First-principles data

When the (001) surface plane of As3Se4 [C2/m] is calculated with r2SCAN+D4, the surface energy γ is 0.13 J m⁻². We ran r2SCAN on the (112) surface of chalcopyrite BeSiN2 [I-42d] and found that its surface energy γ is 3.38 J m⁻². When the (01-13) surface plane of NaS3Y2 [P-3m1] is calculated with r2SCAN, the surface energy γ is 0.61 J m⁻². When the (100) surface of CuZn2GaTe4 [Pmn21] is calculated with r2SCAN, the surface energy γ is 0.30 J m⁻². When the (100) surface plane of AlAs12Ga3In8 [I-4] is calculated with r2SCAN, the surface energy γ is 0.86 J m⁻². When the (111) surface plane of HfNi6Zr [Fm-3m] (spin-unpolarized) is calculated with PBEsol, the surface energy γ is 2.11 J m⁻². When the (211) surface plane of As6Pt9Te2 [Fm-3m] is calculated with r2SCAN+rVV10 (remark: perhaps lowered by a distortion), the surface energy γ is 1.08 J m⁻². When the (101) surface plane of Ag31S16Tl [Imm2] is calculated with r2SCAN (remark: perhaps lowered by a distortion), the surface energy γ is 0.27 J m⁻². We ran r2SCAN+rVV10 on the (11-1) surface plane of In2Na2Se6Si [Cc] (remark: may be polar) and found that its surface energy γ is 0.46 J m⁻². We ran r2SCAN on the (11-20) surface of ErPt2Al3 [P6/mmm] and found that its surface energy γ is 1.74 J m⁻². We ran r2SCAN on the (110) surface of CaCuGe3 [Pm-3n] and found that its surface energy γ is 0.41 J m⁻². We ran r2SCAN on the (0001) surface plane of MoNiPS2 [P3m1] and found that its surface energy γ is 0.04 J m⁻². We ran r2SCAN+rVV10 on the (10-11) surface plane of As2BaLi4 [R-3m] and found that its surface energy γ is 0.61 J m⁻². When the (10-13) surface plane of Co3GaTa2 [P6_3/mmc] is calculated with r2SCAN, the surface energy γ is 2.57 J m⁻². We ran r2SCAN on the (11-23) surface plane of Co3MnScTa [R3m] and found that its surface energy γ is 2.31 J m⁻². When the (001) surface plane of Al4Ca7Ge6 [Amm2] is calculated with r2SCAN, the surface energy γ is 0.53 J m⁻². When the (100) surface plane of NbO3Ta2 [P4/mmm] is calculated with r2SCAN, the surface energy γ is 1.75 J m⁻². We ran r2SCAN on the (210) surface of cubic BaZrO3 [Pm-3m] and found that its surface energy γ is 1.44 J m⁻². When the (001) surface plane of Ba12F7H5I12 [P222] is calculated with r2SCAN, the surface energy γ is 0.09 J m⁻². We ran r2SCAN on the (211) surface plane of Al3Co4Ga [Im-3m] and found that its surface energy γ is 2.49 J m⁻². When the (111) surface plane of pyrite-type O2Sn [Pa-3] is calculated with r2SCAN, the surface energy γ is 1.31 J m⁻². When the (100) surface plane of CrGe3Mo4 [I4/mcm] is calculated with r2SCAN, the surface energy γ is 1.89 J m⁻². When the (410) surface plane of LaN4Zr2 [Pnma] is calculated with r2SCAN, the surface energy γ is 0.97 J m⁻². When the (111) surface plane of Mg2P4SiSn [P1] is calculated with r2SCAN+rVV10, the surface energy γ is 0.94 J m⁻².